Within rev-vdW-DF2, intralayer Mn interstitial in free-standing monolayer 2H-MoSe₂ (remark: the same atoms are lower as another defect; its spin or shape changed in this method; such values missed their lab check) is found to have a (0/1-) acceptor level above the valence band of 1.62 eV, a (0/1-) acceptor level below the conduction band of -0.12 eV and a (0/-1) charge transition level relative to the vacuum level of -3.92 eV.
A substitutional Al impurity adjacent to O at an interstitial site (Al_{Si}–Oᵢ) in Si (total magnetic moment 0 μB for q = +1 and 1 μB for q = 0) was studied in HSE06 (remark: one charge is never the lowest (negative U)), where its (1+/0) donor level above the valence band equals 0.30 eV and its (1+/0) donor level below the conduction band equals 0.84 eV.
Within r2SCAN, Ni replacing Zr (NiZr) in monoclinic ZrO₂ (total magnetic moment 1 μB for q = +1 and 2 μB for q = 0) (remark: the same atoms are lower as another defect; the spin is unsure; the host itself traps this carrier about as well; this method missed its lab check) is found to have a (1+/0) donor level above the valence band of 0.60 eV and a (1+/0) donor level below the conduction band of 3.56 eV.
Within HSE06, Bi replacing Mg (BiMg) in normal spinel MgAl₂O₄ (remark: spin-orbit coupling matters here, and is left out; the carriers may be the host's own; a charge may not be stable; the host's gap may be too narrow) is found to have a (3+/2+) triple donor level above the valence band of 0.78 eV and a (3+/2+) triple donor level below the conduction band of 6.40 eV.
an extra Ag atom in organosilicate glass (SiCOH) with CH2 as a quarter of its bridges (mean over cells' lowest sites) was studied in r²SCAN+rVV10 on r²SCAN geometries (remark: not checked against measurements; the glass is a bond-switching model), where its (1+/0) donor level above the valence band equals 3.18 eV and its (0/1-) acceptor level above the valence band equals 3.33 eV.
Within HSE06 + a hydrogenic model with r²SCAN's band mass, Zr on Pb's site in rock-salt PbSe (Fm-3m) (remark: spin-orbit coupling matters here, and is left out; less sure for a partly filled d or f shell; this method missed its lab check) is found to have a (2+/1+) double donor level above the valence band of 0.72 eV, a (2+/1+) double donor level below the conduction band of 0.00 eV, a (1+/0) donor level above the valence band of 0.72 eV and a (1+/0) donor level below the conduction band of 0.00 eV.
Pd at an interstitial site (Pdᵢ) in ceria (CeO₂) (Fm-3m, #225) was studied in G0W0@r²SCAN + r²SCAN relaxation energies (remark: a lower state may be missing; less sure for a partly filled d or f shell; r2SCAN misplaces the host's 4f levels; an unsure finite-size correction; a charge may not be stable; the host's gap may be too narrow; not converged with the cell's size; not checked against measurements), where its (4+/3+) transition level above the valence band equals 1.03 eV.
Ca replacing Ga (CaGa) in Ga₇AlAs₈ (F-43m, #216) (ordered-alloy host, Wyckoff position 24g, coordinated by 4 As atoms (mean bond length 2.46 Å)) was studied in r²SCAN with HSE06 band edges (remark: spin-orbit coupling matters here, and is left out; this method missed its lab check), where its (0/1-) acceptor level above the valence band equals 0.16 eV and its (0/1-) acceptor level below the conduction band equals 1.32 eV.